{"formula": "AlGa₄PSb₄", "sg": "R3m, no. 160", "case": "Si-for-Ga substitution (site 3 of 4), 1 out of 12", "xc": "PET-OMAD-S (machine-learned potential)", "substitution energy E_sub [eV]": 0.7}
{"formula": "low-temperature orthorhombic CuLa₂O₄", "case": "P-for-O substitution (6-fold site), 1 out of 16", "xc": "r²SCAN-L", "DOS within ~0.4 eV of EF [states/eV per atom]": 0.138}
{"formula": "C₆MoTi₅", "sg": "C2/m, no. 12", "xc": "PBEsol", "theoretical bandgap energy [eV]": 0.0}
{"formula": "WB2", "sg": "R-3m", "case": "neutral B interstitial, 36-atom cell, B-rich", "xc": "r²SCAN+rVV10", "energy of formation [eV]": 1.7}
{"formula": "ZrPS", "sg": "C2/m", "case": "neutral N interstitial, 30-atom cell, from the pure elements", "xc": "MACE-MPA-0 (machine-learned potential)", "energy of formation [eV]": 0.7}
{"formula": "Ca₂O₄Pt", "sg": "Pbam, no. 55", "case": "(100) surface, 5.7 Å slab", "xc": "PBEsol", "surface energy σ [J m-2]": 1.8}
{"formula": "Cu₂GePdSe₄", "sg": "I4̄2m, no. 121", "case": "As-for-Se substitution, 1 out of 16", "xc": "WC", "remark": "doubtful: it includes the strain energy of another functional's geometry", "substitution energy E_sub [eV]": 0.5}
{"formula": "NbSe₆Te₂W₃", "sg": "Pm, no. 6", "case": "neutral W vacancy (site 3 of 3), relative to the pure elements, supercell of 24 atoms", "xc": "SevenNet-0 (machine-learned potential)", "remark": "doubtful: it includes the strain energy of another functional's geometry", "energy of formation [eV]": 2.3}
{"formula": "CoNiPt₂", "sg": "P4/mmm, no. 123", "xc": "PBEsol", "cell volume per atom [Å³ per atom]": 13}
{"formula": "Al₃Ga₄InSe₈", "sg": "P3m1, no. 156", "case": "Zn-for-Al substitution (site 1 of 3), 1 out of 12", "xc": "r²SCAN+D3(BJ)", "remark": "doubtful: the moment doesn't fit the electron count, so bands are partly filled on this k-mesh", "total spin magnetic moment of the cell [Bohr magnetons]": 0.556, "highest spin magnetic moment among all atomic sites [Bohr magnetons]": 0.039}
{"formula": "In₂Ni₃", "sg": "P6₃/mmc, no. 194", "case": "(101̄0) surface, 9.0 Å slab", "xc": "HSE06", "DOS within ~0.2 eV of EF [states/eV per atom]": 0.394}
{"formula": "CaMgS2", "sg": "Cmcm", "case": "(001) surface, 10.9 Å film", "xc": "rev-vdW-DF2", "theoretical lowest direct band-gap energy E_dir [eV]": 3.080}
{"formula": "Ba2AuO2Cl", "sg": "R-3m", "case": "Se substituting for Cl, 1 in 7", "xc": "PBEsol", "total spin magnetic moment of the cell [Bohr magnetons]": 1, "highest spin magnetic moment among all atomic sites [Bohr magnetons]": 0.092}
{"formula": "AlIr₄La₂Sn₃", "sg": "P4̄m2, no. 115", "case": "neutral Al on the Sn site (4-fold site), calculated in a cell of 30 atoms", "xc": "BEEF-vdW", "DOS within ~0.4 eV of EF [states/eV per atom]": 0.616}
{"formula": "akimotoite (MgO₃Si)", "case": "Pt-for-Si substitution, 1 out of 8", "xc": "HSE06", "a-axis length [angstrom]": 4.786, "c lattice constant [angstrom]": 13.60, "avg. dopant–NN distance (6 neighbors) [angstrom]": 1.975, "change in average atomic volume [%]": 2.910}
{"formula": "Hf3B2Bi", "sg": "P63/mmc", "case": "neutral Hf vacancy (6-fold site), 36-atom cell, from the pure elements", "xc": "PET-OMAD-S (machine-learned potential)", "energy of formation [eV]": 8.1}
{"formula": "CeSb", "sg": "Fm3̄m, no. 225", "case": "(001) surface, 6.3 Å slab", "xc": "PBEsol+SOC", "magnetic moment per atom [Bohr magnetons per atom]": 0.4}
{"formula": "CoPdTi₂", "sg": "P4/mmm, no. 123", "xc": "r2SCAN", "magnetic moment per atom [Bohr magnetons per atom]": 0.1}
{"formula": "InSn", "sg": "P6̄m2, no. 187", "case": "Pb-for-In substitution, 1 out of 18", "xc": "HISS", "remark": "doubtful", "DOS within ~0.4 eV of EF [states/eV per atom]": 0.417}
{"formula": "BaGe₂Ni₃", "sg": "P6₃/mmc, no. 194", "case": "neutral Ge on the Ni site (12-fold site), relative to the pure elements, supercell of 36 atoms", "xc": "SevenNet-0 (machine-learned potential)", "energy of formation [eV]": -0.1}
{"formula": "Mo₂NiW₂", "sg": "P1, no. 1", "xc": "PBEsol", "cell volume per atom [Å³ per atom]": 15}
{"formula": "FeRhSe₂", "sg": "P4̄m2, no. 115", "case": "Te-for-Se substitution, with 12.5% tellurium", "xc": "r²SCAN+D3(BJ)", "remark": "doubtful: the cells may be in different spin or electronic states, so their differences needn't come from the stated change", "total spin magnetic moment of the cell [Bohr magnetons]": 13.55}
{"formula": "Ti4Mo", "sg": "P21/m", "xc": "PBEsol", "DOS within ~0.2 eV of EF [states/eV per atom]": 1.499, "Hill shear modulus [GPa]": 27.30, "isotropic Young's modulus in the Voigt–Reuss–Hill (VRH) scheme [GPa]": 76.77, "Poisson's ratio (Hill)": 0.406, "polycrystalline longitudinal elastic wave velocity vl [km s⁻¹]": 5.397, "speed of sound (shear waves, polycrystal) [km s⁻¹]": 2.145}
{"formula": "As₆MoTaW₂", "sg": "Cm, no. 8", "case": "neutral W on the As site (next to 1 Mo and 3 W), relative to the pure elements, supercell of 30 atoms", "xc": "HSE06", "remark": "doubtful: it includes the strain energy of another functional's geometry", "energy of formation [eV]": 3.3}
{"formula": "HfMnAu4", "sg": "P4/mmm", "xc": "BLYP", "remark": "doubtful: it includes the strain energy of another functional's geometry", "enthalpy of formation [eV atom⁻¹]": -0.2}
{"formula": "AlGa₃P₂Sb₂", "sg": "Pmm2, no. 25", "case": "Hg-for-Ga substitution (site 2 of 3), with 4.17% mercury", "xc": "r²SCAN+D3(BJ)", "theoretical widest band gap in the vicinity of the Fermi level [eV]": 0.448, "theoretical gap between the highest occupied and lowest unoccupied levels [eV]": 0.000}
{"formula": "Na₃NbSe₄", "sg": "I4̄3m, no. 217", "xc": "AM05", "remark": "doubtful: it includes the strain energy of another functional's geometry", "enthalpy of formation [eV atom⁻¹]": -1.0}
{"formula": "CoFe₂Ni₂Pd", "case": "(100)-oriented film, ~11 Å thick, indexed on the ordered crystal's axes", "xc": "HSE06", "E_vac − EF [eV]": 4.0}
{"formula": "AgF₂Rb", "sg": "R3̄m, no. 166", "case": "(101̄0) surface, 3.5 Å slab", "xc": "PBEsol", "conduction band minimum below the vacuum level [eV]": 2.7}
{"formula": "AuGaNi₂", "sg": "P4/mmm, no. 123", "case": "neutral Au on the Ni site, calculated in a cell of 32 atoms", "xc": "MS1", "DOS within ~0.4 eV of EF [states/eV per atom]": 0.439}
{"formula": "AsClSe", "sg": "C2/m, no. 12", "case": "free-standing 2D crystal, 3-layer-thick film", "xc": "LDA", "conduction band minimum below the vacuum level [eV]": 5.1}
{"formula": "TlSbO4", "sg": "Cmmm", "xc": "r2SCAN", "remark": "doubtful: the gap is so narrow that the bands may be inverted", "hole effective mass mh* harmonically averaged over directions [m_e]": 1.691}